DFT results

When an ordered monolayer of the thiol C12H26S (R-SH → RS* + ½ H2, R = dodecyl) on bare Cu(100) is calculated with rev-vdW-DF2 (remark: not checked against measurements; without the metal adatoms that real thiolates bind; a small difference, which magnifies errors), the reaction energy per additional molecule as coverage goes from 3.94 to 4.51 nm⁻² (negative if favourable) is -2.0 eV and the reaction energy per additional molecule as coverage goes from 4.51 to 5.26 nm⁻² (negative if favourable) is -2.1 eV. When 3L WSe2 (AbA/BcB/CbC) (stacking listed bottom to top, anions in uppercase) is calculated with rev-vdW-DF2 (remark: not checked against measurements), the valence-band maximum (VBM) vs. vacuum above the slab is -5.148 eV and the conduction band edge with respect to the vacuum level above the slab is -3.991 eV. We ran r2SCAN+rVV10 on F-covered Mo(110) at a coverage of 28.6 F atoms/nm², starting from the clean surface (lateral cell area of 0.84 nm²) (remark: a rebuilt layer, which a real surface needn't reach) and found that its n_bb,broken per simulation cell is 18. We ran scalar-relativistic MP2 on a two-atom system of uncharged Sr and Ru in free space (lowest state found, referenced to the free atoms) (remark: not checked against measurements) and found that its V(r = 0.45 Å) is 3432.1 eV, its V(r = 0.5 Å) is 2455.7 eV, its V(r = 0.6 Å) is 1366.8 eV, its V(r = 0.7 Å) is 819.1 eV, its V(r = 0.8 Å) is 503.3 eV and its V(r = 0.9 Å) is 306.3 eV. When the reaction N-H* + Ru(tmm)(CO)3 → N-Ru(CO)3(tmm·H)* (Ru(tmm)(CO)3 = tricarbonyl(trimethylenemethane)ruthenium) on amorphous Si3N4, surface groups: 4.3 NH2/nm² + 4.3 NH/nm² (surface cell area 1.16 nm², p = 10 Pa) is calculated with transition-state theory on r2SCAN+rVV10 (remark: this method missed its lab check on sticking probabilities; its edge-sharing tetrahedra may be unusually reactive; one patch of a glass that a learned potential made; the reference surface relaxed to a lower form; the saddle may be that of another motion; the slab has a lower form; with estimated vibrations), the base-10 logarithm of the reverse rate coefficient in s⁻¹ at 250 °C is 5.8. We ran ωB97M-V/SMD//B3LYP-D4 on HCl-induced Ge–O bond rupture in the germanium model cluster GeH(GeH3)2–OH in aqueous media (associative mechanism, 3 additional explicit waters, preformed etchant complex at 1 mol/L) (remark: this method missed its lab check) and found that its electronic part (gas phase) of the Gibbs activation barrier at 25 °C is -43.3 kJ mol⁻¹, its contribution of implicit solvation to the free energy of activation at 25 °C is 13.7 kJ mol⁻¹, its ΔZPE term of the free-energy barrier ΔG‡ at 25 °C is -1.7 kJ mol⁻¹, its thermal enthalpy term in the activation free energy at 25 °C is 2.1 kJ mol⁻¹ and its ΔG‡ − ΔH‡ at 25 °C (entropic term, −TΔS‡) is 48.8 kJ mol⁻¹. When an O vacancy near the interface of amorphous Al2O3 on β-Ga2O3(-201) (1.1 Å into the amorphous Al2O3 from interface 1, total charge 0, reaction: the O vacancy + H2 → 2 H on its cations) is calculated with HSE06 + transition-state theory with a kT/h prefactor (remark: one path at one site in one model; not checked against measurements), the log10(k_f/s⁻¹) with zero-point energy correction at 125 °C is 8.4, the log10(k_f/s⁻¹) with zero-point energy correction at 400 °C is 10.5, the log10(k_reverse [s⁻¹]) at 125 °C, incl. ZPE is -19.1 and the log10(k_reverse [s⁻¹]) at 400 °C, incl. ZPE is -5.8. When a two-atom system of uncharged F and Lu in free space (lowest state found, referenced to the free atoms) is calculated with scalar-relativistic CCSD(T) (remark: not checked against measurements), the V(r = 0.5 Å) is 925.3 eV, the V(r = 0.6 Å) is 502.2 eV, the V(r = 0.7 Å) is 277.4 eV, the V(r = 0.8 Å) is 156.9 eV, the V(r = 0.9 Å) is 91.17 eV and the V(r = 1 Å) is 53.50 eV. We ran r²SCAN on an O atom (bonded to 1 In, 2 Ga and 1 Zn; to 3 In and 1 Ga without the defect; 1.86 Å from the defect) at an O vacancy holding one H (charge -1; as H on metal; the missing O was bonded to 3 In and 1 Ga; nearest metals Ga at 1.5 Å, Zn at 1.9 Å, Ga at 2.2 Å, Zn at 3.2 Å and Ga at 3.3 Å) in amorphous InGaZnO4 (remark: such values missed their lab check; a learned potential made the glass; metals trap two of the electrons, and in HSE06 such forms are almost never as stable as charge +1) and found that its ¹⁷O C_Q is 4.18 MHz and its asymmetry η_Q of the quadrupole coupling tensor is 0.29. When scission of surface-bound CH2CNC into surface-bound CH2C and CN on Ir(111) is calculated with RPBE//rev-vdW-DF2, the activation barrier relative to the adsorbed reactant is 0.61 eV. We ran PBE0-D3(BJ)//ωB97X-D3(BJ) on the gas-phase ligand exchange SiBr4 + BH3 → SiHBr3 + BH2Br (remark: not checked against measurements) and found that its activation enthalpy at 298 K relative to the separated reactants on the singlet surface is 32.9 kJ mol⁻¹. When the reaction S(surface) + 1/2 F2(g) → F(surface) + 1/2 S2(g) on single-layer MoS2 after substitution of 11.5 S/nm² by F (lateral cell area of 1.40 nm²) is calculated with rev-vdW-DF2//r2SCAN+rVV10 (remark: not checked against measurements), the mean reaction energy between zero coverage and this coverage is -0.36 eV. We ran r2SCAN-D4//PBE0-D3(BJ) on the gas-phase reaction Pt(MeCp)Me3 → Pt(MeCp)Me2 + Me (remark: not checked against measurements) and found that its bond-breaking enthalpy at 298 K is 201.5 kJ mol⁻¹. We ran r²SCAN on N-doped amorphous Ga-Zn-O (one N_O, Ga:Zn = 1:5) (O site with d(O–Ga) = 1.81 Å and d(O–Zn) = 1.86, 1.92 Å in the defect-free cell, ε_F at CBM, μ = ½E(N2) and ½E(O2)) (remark: a learned potential made the glass; not checked against measurements, and a related check on crystals missed; a single hole may be bound too weakly; one site in one model) and found that its E_f (q = 0) is 4.39 eV. We ran LDA on r2SCAN geometries on slip along [001] on the (110) plane of cubic rhodium aluminide (space group Pm-3m, no. 221) (3% tensile strain normal to the plane, including the work done against the constant normal stress) (remark: not checked against measurements) and found that its γ_usf with in-plane atomic positions held fixed and relaxation along the plane normal is 1232 mJ/m². When a Cl atom (bonded to Si of the surface) of reacted ClF3 (split into Cl (on Si) and 3 × F (on Si)) on Si(100)-(2×1), with one Cl on each dimer atom (coverage 0.85 per nm²) is calculated with r2SCAN on r2SCAN+rVV10 geometries (remark: other products may be lower), the initial-state Bader charge of Cl (no core hole) is -0.71 e, the Bader charge on Cl in the core-hole state, including the charge of the hole is -0.04 e and the Bader electrons gained by the adsorbate upon core-hole creation (overestimates the charge transfer) is 0.35.